* Na5PaO5 (C2/m): DFT (r2SCAN) energy separation ΔE to the next valence band 0.07 eV
* C14H20Cl4N2O4U (P-1): r2SCAN+rVV10 energy separation ΔE to the next valence band 0.39 eV
* Tl₂UO₂Cl₄ (C2/m): r2SCAN+rVV10 energy separation ΔE to the next valence band 0.08 eV
* C₄H₄CdN₄O₆ (P2₁/c): r2SCAN+rVV10 energy separation ΔE to the next valence band 0.00 eV
* Na3Ag3CdBr8 (R-3m): r2SCAN+rVV10 energy separation ΔE to the next valence band 0.00 eV
* phosphoryl fluoride (P3̄m1): r2SCAN+rVV10 energy separation ΔE to the next valence band 0.00 eV
* LiCuThS₃ (Cmcm): DFT (r2SCAN) energy separation ΔE to the next valence band 0.04 eV
* C4H11NO4 (Pca21): r2SCAN+rVV10 energy separation ΔE to the next valence band 0.00 eV
* CsLiCl₂ (P4/nmm): r2SCAN+rVV10 energy separation ΔE to the next valence band 0.00 eV
* C₁₆H₂₀N₆O₈Zn (P1̄): r2SCAN+rVV10 energy separation ΔE to the next valence band 0.00 eV
* potassium pyrovanadate (C2/m): DFT (r2SCAN) energy separation ΔE to the next valence band 0.07 eV
* RbKHgSe (F4̄3m): r2SCAN+rVV10 energy separation ΔE to the next valence band 0.37 eV
* GaGeAsS (P3m1): r2SCAN+rVV10 energy separation ΔE to the next valence band 0.41 eV
* Tl₂PaSbO₆ (Fm3̄m): DFT (r2SCAN) energy separation ΔE to the next valence band 0.42 eV
* NaMg₂NpO₆ (R3): DFT (r2SCAN) energy separation ΔE to the next valence band 0.08 eV
* Ba₅P₂O₂ (Ima2): r2SCAN+rVV10 energy separation ΔE to the next valence band 0.04 eV
* RbZn₂In₂F₇ (R32): DFT (r2SCAN) energy separation ΔE to the next valence band 2.64 eV
* BiInGeO₅ (C2/c): DFT (r2SCAN) energy separation ΔE to the next valence band 0.00 eV
* K₆AgBr₅ (C2/m): r2SCAN+rVV10 energy separation ΔE to the next valence band 2.18 eV
* C₁₄H₁₄Cl₂N₂OZn (P1̄): r2SCAN+rVV10 energy separation ΔE to the next valence band 0.49 eV
* Sb2Te5 (C2/m): r2SCAN+rVV10 energy separation ΔE to the next valence band 0.46 eV
* Cs₃SbTe₄ (I4̄3m): r2SCAN+rVV10 energy separation ΔE to the next valence band 0.00 eV
* BaCaAuSb (F4̄3m): r2SCAN+rVV10 energy separation ΔE to the next valence band 0.97 eV
* SrGa2Se2S2 (Cccm): r2SCAN+rVV10 energy separation ΔE to the next valence band 0.09 eV